| Formula | Space group | Method | Frequency of the highest optical mode at Γ in the computed cell [1/cm] |
|---|---|---|---|
| Ba2ZnO2Br2 | C2/m | r2SCAN | 691.9 |